Calculated properties

| formula | space group | functional | result |
|---|---|---|---|
| InVO$_{2}$(SeO$_{3}$)$_{2}$ | Pm | r2SCAN meta-GGA | effective electron mass in the b direction 1.2 m₀ |
| RhTiF6 | No. 2 | r2SCAN+U | effective electron mass at 17° to the c direction 1.0 m₀; electron m* at 17° relative to the a axis 1.3 m₀ |
| CsKMgCl4 | P21/m | r2SCAN+rVV10 | electron m* at 17° relative to [10$\bar{1}$] 0.42 m₀; effective electron mass m*$_{e}$ (⊥ to that direction) 0.43 m₀ |
| CsSm(SeO$_{3}$)$_{2}$ | C2/c | r2SCAN meta-GGA | conduction-band effective mass 16° off the bc-plane normal 0.95 m₀; effective electron mass at 16° to the c direction 4.2 m₀; effective electron mass in the b direction 5.4 m₀ |
| stannite-type CZGS | - | r2SCAN meta-GGA | electron eff. mass (ab plane) 0.19 m₀; electron effective mass along c 0.22 m₀ |
| CsBaCuBr$_{4}$ | P2$_{1}$/m | r2SCAN+rVV10 | effective electron mass in the b direction 0.35 m₀; effective electron mass at 9° to the c direction 0.39 m₀; conduction-band effective mass 9° off the bc-plane normal 0.51 m₀ |
| Cs3(B12H12)Cl | R-3m | r2SCAN meta-GGA | electron eff. mass (ab plane) 0.42 m₀; electron effective mass along c 0.49 m₀ |
| CdPtF$_{6}$ | R$\bar{3}$ | r2SCAN meta-GGA | electron eff. mass (ab plane) 3.3 m₀; electron effective mass along c 1.7 m₀ |